Simulation summary

We ran hybrid DFT (HSE06) on arsenic on the oxygen site in baddeleyite (ZrO₂) (charge 0, spin 1/2, on the O site with 3 Zr at a mean 2.09 Å, about C1 symmetry, nucleus: Zr with 6 O at 2.03 to 2.27 Å and 1 As at 2.83 Å, 2.83 Å from the atom with the most spin) (remark: this charge is never the stable one; the isotropic part lacks core polarization) and found that its Zr-91 spin-dipolar hyperfine constant A_dip (A∥ = A_iso + 2A_dip) is -3.36 MHz.